First-principles data

hybrid DFT (HSE06) predicts that Hf2O [Pnnm] has a theoretical band gap of 0.0 eV.